Computed values

ottemannite ditin trisulfide (Pnma); G₀W₀@r²SCAN, with spin-orbit coupling where it matters, averaged at 300 K, over all directions; G0W0 avg. electron mass m*: 0.494 m_0
PbPo (Fm-3m); G₀W₀@r²SCAN, with spin-orbit coupling where it matters, averaged at 300 K, over all directions; G0W0 avg. electron mass m*: 0.0989 m_0